Computed values

interstitial O in a stack of monoclinic HfO2(010) between W(110) electrodes with 5.6 more O per nm², d = 1.5 Å from the electrode's outermost plane, interface 1, 9.4×10¹³ cm^-2 by DFT-HSE06 (remark: one site in one model) → Bader electrons gained by the electrode from the defect -1.04, net atomic charge of O from Bader analysis -1.25 e